β-Si3N4(0001) with 6.0 NH2 and 6.0 NH per nm², surface N atom (bonded to 2 Si, and to Al of the adsorbate; 1.4 Å below the adsorbate-free surface's top heavy atom) beside the adsorbed product of the step N-H* + AlEt3 → N-AlEt2* + C2H6, coverage 0.67 per nm² by PBEsol ΔSCF on r2SCAN+rVV10 geometries (remark: its lab check passed, but had no case like this; the product may have lower forms) => N 1s core-electron binding energy (CEBE) from the adsorbate-free substrate's vacuum level on a scale anchored to one measured line 399.98 eV, N 1s binding energy shift relative to the substrate peak -0.57 eV
amorphous InGaZnO4 with 6.9 OH groups/nm², N atom (bonded to 2 H and C, and to Ga of the surface; donating an H bond to O) of intact adsorbed aniline, θ = 0.86 nm⁻² by PBEsol ΔSCF on r2SCAN+rVV10 geometries (remark: its lab check passed, but had no case like this; one small patch, and a learned potential made the glass; the surface is metastable, as it has a lower form) => N 1s core-electron binding energy (CEBE) from the adsorbate-free substrate's vacuum level on a scale anchored to one measured line 404.96 eV
bare AlN (10-10) substrate, surface N atom (bonded to 3 Al, and to C of the adsorbate; 0.2 Å above the adsorbate-free surface's top heavy atom) beside intact adsorbed acetylacetone (enol), θ = 1.08 nm⁻² by r2SCAN ΔSCF on r2SCAN+rVV10 geometries (remark: its lab check passed, but had no case like this; at best metastable, as a reacted form is lower) => N 1s core-electron binding energy (CEBE) from the adsorbate-free substrate's vacuum level on a scale anchored to one measured line 402.58 eV, N 1s binding energy shift relative to the substrate peak 1.48 eV, initial-state part of BE(N 1s) − BE(substrate N 1s) 1.13 eV, final-state contribution to the N 1s core-level shift relative to the substrate peak 0.35 eV
Si(100)-(2×1) with the dangling bond of every dimer atom saturated by one Cl, N atom (in C2H6N; bonded to 2 C, and to Si of the surface; N-C 1.46 Å, N-surface Si 1.71 Å) of reacted Sn(NMe2)4 (split into C4H12Cl2N2Sn (with Cl2 from the slab, with no bond to the surface) and 2 × C2H6N (on Si)), θ = 0.85 nm⁻² by r2SCAN ΔSCF on r2SCAN+rVV10 geometries (remark: its lab check passed, but had no case like this; other products may be lower) => N 1s core-electron binding energy (CEBE) from the adsorbate-free substrate's vacuum level on a scale anchored to one measured line 403.34 eV